Simulation summary

With PET-OMat-S (machine-learned potential), we obtain for RbOs2S6 [Fd-3m] a formation energy of -0.1 eV per atom. Calculations on Fe4Se3Te [Pmm2] with SCAN (remark: doubtful: it includes the strain energy of another functional's geometry) yield a formation energy of 0.0 eV per atom. Calculations on MnNiSb [I-4m2] with WC (remark: not the ground state; doubtful: it includes the strain energy of another functional's geometry) yield a formation energy of 0.0 eV per atom. Calculations on C14 ScFe2 [P63/mmc] (spins ferromagnetic) with AM05 (remark: doubtful: it includes the strain energy of another functional's geometry) yield a formation energy of -0.3 eV per atom. With DFT (PBEsol), we obtain for AlNiFePt [F-43m] (remark: doubtful: it includes the strain energy of another functional's geometry) a formation energy of -0.4 eV per atom. Calculations on Ti3Ta2 [P3m1] with PET-OMAD-S (machine-learned potential) yield a formation energy of 0.1 eV per atom. Calculations on CrWO4 [Immm] with DFT (PBE) yield a formation energy of -2.0 eV per atom. With rSCAN, we obtain for V2SnNiO8 [C2/m] (remark: doubtful: it includes the strain energy of another functional's geometry) a formation energy of -2.2 eV per atom. With MACE-MPA-0 (machine-learned potential), we obtain for AuO2 [I4_1/amd] (remark: doubtful: it includes the strain energy of another functional's geometry) a formation energy of 0.1 eV per atom. With DFT (PBEsol), we obtain for ordered CdSe0.5Te0.5 [R-3m] a formation energy of -0.3 eV per atom. With DFT-LDA, we obtain for Ge2In2O5 [P-3m1] a formation energy of -1.2 eV per atom. Calculations on FeKBO3 [P2_12_12_1] with PBE+U yield a formation energy of -2.3 eV per atom.